Formula & Symmetry & Method & Result \\
\hline
IrAsTe & P213 & HSE & computed band gap 1.48 eV \\
GdNbVN4 & Amm2 & r²SCAN & crystal density 7.62 g/cm³; E_coh per atom 6.20 eV/atom; total DOS at the Fermi energy 0.178 per eV per atom \\
Be2(SO4)F2 & I-42d & r²SCAN & E_compound − E_competing phases 3 meV per atom \\
Lu2AuO2F3 & R-3m & HSE & heat of formation -3.18 eV/atom \\